FeSc2C2(001) surface (C2/m), 10.8 Å thick film by HSE06 => net magnetic moment μ 0.43 μB/atom
alpha-Fe2O3 (R-3c) by HSE06 => net magnetic moment μ 2.00 μB/atom [measured: saturation moment per atom = 0.002 μB (α (hematite), in a saturating field, along perpendicular to [111], weak ferromagnetic moment of canted antiferromagnet)]
Co2La(11-20) surface (P6/mmm), 9.7 Å thick film by HSE06 (remark: doubtful: the cells may be in different spin or electronic states, so their differences needn't come from the stated change) => net magnetic moment μ 0.86 μB/atom
Ti3Pd4In2 (P-3m1), (10-10) surface, 7.7 Å film by LDA+SOC => net magnetic moment μ 0.10 μB/atom